1. K2ScH5 [P4/mmm], on the lattice of K2AlH5: DFT-HSE06 calculated minimum direct band gap 3.360 eV, Voigt–Reuss–Hill shear modulus 15.39 GPa, isotropic Young's modulus in the Voigt–Reuss–Hill (VRH) scheme 40.16 GPa, elastic tensor component C11 54.37 GPa, elastic tensor component C12 10.60 GPa, elastic tensor component C13 21.66 GPa
2. Ru2NiGa2 [I4mm]: revTPSS density of states within about 0.2 eV of the Fermi energy 1.246 states/eV per atom
3. Al5Ga3Sb4As4 [Cm]: TASK m_e* 0.22 m_e
4. ZrRuSi [Pnma]: DFT-PBEsol calculated E_g 0.00 eV [measured: ZrRuSi (Fe2P type, P-62m): band gap = 0 eV (a metal, no gap)]
5. K2Au2SeS5 [C2]: BLYP calculated minimum direct band gap 1.660 eV
6. Ca3NbAu4 [P4/mmm]: HISS calculated E_g 0.00 eV
7. Pt4HgCu5 [P4/mmm]: DFT-r2SCAN (remark: doubtful: it includes the strain energy of another functional's geometry) formation energy -0.08 eV per atom
8. BeAg2GeO4 [I-4]: DFT-r2SCAN m_e* 0.32 m_e